Simulation summary

C6Nb5Ti (C2/m), dilute solid solution of indium / r²SCAN / solution energy of In 3.75 eV / solution energy of In at the solubility limit 3.75 eV / In impurity relaxation volume Ω_rel 3.9 Å3
wurtzite MgTe / HSE06 with spin-orbit coupling / spin splitting at the bottom of the conduction band with the HSE06 hybrid functional 0.000 meV / CBM k-linear spin-splitting strength (HSE06+SOC) 0.02 eV Å / HSE06 Rashba fraction of the CBM spin texture 0.00 % / valley splitting at the valence band maximum (HSE06) 0.000 meV / E_g^dir − E_g (HSE06+SOC) 0.00 eV